Computed values

| compound | method | remark | result |
|---|---|---|---|
| 53.8PbO·11.7Bi₂O₃·5.3Al₂O₃·29.2TeO₂ glass | r2SCAN with HSE06's shift | a learned potential made the glass | calculated Tauc gap energy ET 3.16 eV; refractive index at 633 nm 2.261 |
| 78.8SiO₂·18.2La₂O₃·3B₂O₃ glass | DFT (r2SCAN) | a learned potential made the glass | static relative permittivity 9.12 |
| Co₇₃Fe₁₅B₁₂ glass | DFT (r2SCAN) | a learned potential made the glass | mass density 8.353 g/cm³; average CN 12.2; mean bond length 2.463 Å; E_form 0.0582 eV/atom |
| Ge₅As₄₅Te₃₀Se₂₀ glass | r2SCAN+rVV10 | a learned potential made the glass | mass density 4.929 g/cm³; Young's modulus E 16.9 GPa; average CN 2.58; mean bond length 2.545 Å; E_form 0.0470 eV/atom |
| Ni₅₀W₃₃B₁₇ glass | DFT (r2SCAN) | a learned potential made the glass | mass density 13.20 g/cm³; average CN 12.0; mean bond length 2.528 Å; E_form 0.0477 eV/atom |
| In₁₁Ag₇Te₃₀Se₅₂ glass | r2SCAN with HSE06's shift | a learned potential made the glass | refractive index at 1550 nm 4.160 |
| Ge₁₀Sb₅₀Te₄₀ glass | r2SCAN+rVV10 | a learned potential made the glass | mass density 5.912 g/cm³; Young's modulus E 24.7 GPa; average CN 2.86; mean bond length 2.857 Å; E_form 0.0622 eV/atom |
| Ge₁₉Sb₁₄S₆₇ glass | r2SCAN+D3 | a learned potential made the glass | E_form -0.233 eV/atom |
| Hf₀.₉Al₀.₀₅La₀.₀₅O₀.₇₈N₀.₇₈ glass | DFT (r2SCAN) | a learned potential made the glass | static relative permittivity 24.0 |
| Fe₇₀Co₅B₂₅ glass | DFT (r2SCAN) | a learned potential made the glass | mass density 7.295 g/cm³; average CN 12.1; mean bond length 2.441 Å; E_form 0.00528 eV/atom |
| 58.8PbO·17.6Bi₂O₃·23.5TeO₂ glass | r2SCAN with HSE06's shift | a learned potential made the glass | calculated Tauc gap energy ET 2.94 eV; refractive index at 633 nm 2.302 |
| Ge₃₅Te₃₉Se₂₆ glass | r2SCAN with HSE06's shift | a learned potential made the glass; this method failed a lab check: Tauc gap, between like materials | calculated Tauc gap energy ET 0.782 eV |